DFT results

Crystal, Symmetry, System, Method, Remark, Result
interstitial O near the interface of amorphous HfO2 on amorphous Al2O3, -, "1.8 Å into the amorphous HfO2 from interface 1, bonded to 2 Al + 1 O at charge +2, bonded to 4 Al at charge -2", hybrid DFT (HSE06), one site in one model; the glass itself may hold the carrier; the defect moves or rebonds away from this site; its depth differs with its charge; this method missed its lab check; includes rebonding, mass-weighted displacement ΔQ between charge states +2 and 0 26.6 amu^½ Å
InGaZnO₄, P2/m, "nitrogen–vacancy complex (N(O)–V(Zn)), cations ordered, before electron capture at the O site with 3 In + 1 Zn (2.12 Å mean bond length), after it at the O site with 2 Ga + 2 Zn (1.99 Å mean bond length), net moment 0 μB at charge +3 and 1 μB at charge +2", hybrid DFT (HSE06), it has rearranged away from the named sites; the same atoms are lower as another defect, mass-weighted displacement ΔQ between charge states +3 and +2 3.18 amu^½ Å; maximum atomic displacement between charge states +3 and +2 0.20 Å
O vacancy in the interfacial region between an amorphous Al₂O₃ film and the ZnO(112̄0) substrate, -, "z = 0.8 Å into a-Al₂O₃ (z = 0 at interface 2), bonding neighbors: 2 Al, 1 Zn", hybrid DFT (HSE06), one site in one model; one charge is only metastable; includes a wider rearrangement of the stack; not converged with the cell's size; a lower structure may be missing; this method missed its lab check; includes rebonding, mass-weighted displacement ΔQ between charge states +2 and 0 18.8 amu^½ Å
low quartz (SiO₂), -, "carbon–fluorine complex (C(O)–F(O)), μ_tot(q = +2) = 1 μB, μ_tot(q = +1) = 0 μB, q = +1 in a metastable atomic configuration", DFT (r2SCAN), one charge is never the lowest (negative U); a lower electronic state was found; the pair isn't bound at some charges, mass-weighted displacement ΔQ between charge states +2 and +1 7.95 amu^½ Å; maximum atomic displacement between charge states +2 and +1 1.03 Å
bixbyite In₂O₃, Ia3̄, "oxygen-site tellurium (Te(O)), μ_tot(q = +6) = 0 μB, μ_tot(q = +5) = 1 μB, q = +6 in a metastable atomic configuration", hybrid DFT (HSE06), it has rearranged away from the named sites; a lower state was found; one charge is never the lowest (negative U); an unsure charge correction, mass-weighted displacement ΔQ between charge states +6 and +5 7.30 amu^½ Å; maximum atomic displacement between charge states +6 and +5 0.65 Å
extra O atom at an interstitial site near the amorphous HfO₂/amorphous In₃GaZn₂O₈ interface, -, "at a depth of 5.1 Å in amorphous HfO₂ from interface 1, bonded to 3 Hf + 1 O for q = +2 and to 3 Hf for q = -2", hybrid DFT (HSE06), one site in one model; a metastable level; the defect moves or rebonds away from this site; this method missed its lab check; includes rebonding, mass-weighted displacement ΔQ between charge states 0 and -1 8.2 amu^½ Å
ordered Hf₀.₅Zr₀.₅O₂, Pc, "hafnium-site rhodium (Rh(Hf)), μ_tot(q = -4) = 1 μB, μ_tot(q = -5) = 0 μB, q = -4 in a metastable atomic configuration", HISS, it has rearranged away from the named sites; one charge is never the lowest (negative U), mass-weighted displacement ΔQ between charge states -4 and -5 3.37 amu^½ Å; maximum atomic displacement between charge states -4 and -5 0.26 Å
rutile SnO2, P42/mnm, "Y on Sn's site, net spin 1 μB at charge 0 and 0 μB at charge -1", HISS, -, mass-weighted displacement ΔQ between charge states 0 and -1 3.46 amu^½ Å; maximum atomic displacement between charge states 0 and -1 0.17 Å
alpha-Al2O3, R-3c, "C on Al's site next to a vacancy of O, net spin 2 μB at charge -1 and 1 μB at charge -2", DD-r²SCAN, the same atoms are lower as another defect; it has rearranged away from the named sites, mass-weighted displacement ΔQ between charge states -1 and -2 1.56 amu^½ Å; maximum atomic displacement between charge states -1 and -2 0.26 Å
diamond cubic Si, -, "gold–lithium complex (Au(Si)–Liᵢ), total magnetic moment 1 μB for q = -1 and 0 μB for q = -2", DFT (r2SCAN), one charge would lose its carrier to a band, mass-weighted displacement ΔQ between charge states -1 and -2 1.25 amu^½ Å; maximum atomic displacement between charge states -1 and -2 0.07 Å
monoclinic ZrO2, P21/c, "Ni on Zr's site, net spin 2 μB at charge +2 and 1 μB at charge +1, in a metastable form at charge +2", DD-r²SCAN, the same atoms are lower as another defect, mass-weighted displacement ΔQ between charge states +2 and +1 2.65 amu^½ Å; maximum atomic displacement between charge states +2 and +1 0.17 Å
interstitial N atom in the vicinity of the SiO₂/Si₃N₄ interface, -, "1.2 Å from interface 1 in a-SiO₂, bonded to 1 N for q = +3 and to 3 Si for q = -3", hybrid DFT (HSE06), one site in one model; includes a wider rearrangement of the stack; the defect moves or rebonds away from this site; not converged with the cell's size; its depth differs with its charge; this method missed its lab check; includes rebonding, mass-weighted displacement ΔQ between charge states -1 and -3 29.4 amu^½ Å
cubic Y₂O₃, -, "yttrium-site cobalt (Co(Y)), 6-fold O-coordinated Y site, mean distance 2.28 Å, total magnetic moment 3 μB for q = -1 and 2 μB for q = -2, metastable configuration for q = -1", hybrid DFT (HSE06), -, mass-weighted displacement ΔQ between charge states -1 and -2 6.84 amu^½ Å; maximum atomic displacement between charge states -1 and -2 0.82 Å
baddeleyite-type HfO₂, -, "silicon–vacancy complex (Si(Hf)–V(O)), 3-fold Hf-coordinated O site, mean distance 2.08 Å, total magnetic moment 1 μB for q = +1 and 0 μB for q = 0, metastable configuration for q = 0", DD-r²SCAN, one charge is never the lowest (negative U), mass-weighted displacement ΔQ between charge states +1 and 0 3.65 amu^½ Å; maximum atomic displacement between charge states +1 and 0 0.25 Å
β-Si₃N₄, -, "carbon–hafnium complex (C(Si)–Hf(Si)), total magnetic moment 1 μB for q = -1 and 0 μB for q = -2", HISS, it has rearranged away from the named sites, mass-weighted displacement ΔQ between charge states -1 and -2 6.18 amu^½ Å; maximum atomic displacement between charge states -1 and -2 1.17 Å
extra F atom at an interstitial site near the amorphous HfO₂/amorphous InGaZn₄O₇ interface, -, "1.9 Å deep in the amorphous HfO₂ measured from interface #1, number of Hf bonds 3 for charge +1 e and 4 for charge -1 e", hybrid DFT (HSE06), one site in one model; includes a wider rearrangement of the stack; involves a charge at which the stack's own anions bond to each other; the defect moves or rebonds away from this site; this method missed its lab check; includes rebonding, mass-weighted displacement ΔQ between charge states +1 and -1 22.4 amu^½ Å
w-AlN, -, "aluminum-site potassium (K(Al)), total magnetic moment 0 μB for q = +2 and 1 μB for q = +1", DD-r²SCAN, the spin is unsure; may be a broken-symmetry spin state, mass-weighted displacement ΔQ between charge states +2 and +1 1.24 amu^½ Å; maximum atomic displacement between charge states +2 and +1 0.10 Å
beta-Ga₂O₃, C2/m, "nitrogen–vacancy complex (N(O)–V(O)), on O bonded to 3 Ga at 1.91 Å on average and O bonded to 4 Ga at 2.01 Å on average, magnetization 0 μB per cell at charge +1 and 1 μB per cell at charge 0, not the lowest-energy form at charge +1", HISS, one charge is never the lowest (negative U), mass-weighted displacement ΔQ between charge states +1 and 0 8.52 amu^½ Å; maximum atomic displacement between charge states +1 and 0 0.96 Å
wurtzite GaN, P63mc, "B on Ga's site next to a vacancy of N, net spin 1 μB at charge +2 and 0 μB at charge +1, in a metastable form at charge +1", DD-r²SCAN, one charge is never the lowest (negative U), mass-weighted displacement ΔQ between charge states +2 and +1 3.81 amu^½ Å; maximum atomic displacement between charge states +2 and +1 0.28 Å
hafnon (HfSiO₄), -, "hafnium-site scandium (Sc(Hf)), total magnetic moment 2 μB for q = +1 and 1 μB for q = 0", hybrid DFT (HSE06), the same atoms are lower as another defect, mass-weighted displacement ΔQ between charge states +1 and 0 2.44 amu^½ Å; maximum atomic displacement between charge states +1 and 0 0.15 Å
rutile (TiO₂), -, "titanium-site vanadium, total magnetic moment 1 μB for q = 0 and 2 μB for q = -1", HISS, depends on the cell's size, mass-weighted displacement ΔQ between charge states 0 and -1 2.57 amu^½ Å; maximum atomic displacement between charge states 0 and -1 0.19 Å
interstitial O near the interface of amorphous Al2O3 on amorphous InGa3Zn2O8, -, "2.2 Å into the amorphous InGa3Zn2O8 from interface 1, bonded to 1 Al + 1 In + 1 Zn at charge +2, bonded to 2 Al + 1 Ga + 1 Zn at charge -2", hybrid DFT (HSE06), one site in one model; a metastable level; includes a wider rearrangement of the stack; the defect moves or rebonds away from this site; not converged with the cell's size; this method missed its lab check; includes rebonding, mass-weighted displacement ΔQ between charge states +1 and 0 22.3 amu^½ Å
interstitial hydrogen close to the interface of nitridated SiO₂ on the polar faces of 4H-SiC, -, "4.7 Å into the 4H-SiC from interface 2, the C face, (000-1), of 4H-SiC against nitrided SiO2, bonded to 1 C at charge +1, bonded to 4 Si at charge -1", hybrid DFT (HSE06), one site in one model; its depth differs with its charge; this method missed its lab check; includes rebonding, mass-weighted displacement ΔQ between charge states +1 and -1 4.4 amu^½ Å
O vacancy near an interface of the HfO₂/SiO₂/Si(001) stack, -, "a-HfO₂ region, 0.1 Å from interface 3 (second interface of SiO₂ with HfO₂), 2-fold Hf, 1-fold Si coordinated", hybrid DFT (HSE06), one site in one model; one charge is only metastable; this method missed its lab check; includes rebonding, mass-weighted displacement ΔQ between charge states +1 and 0 9.5 amu^½ Å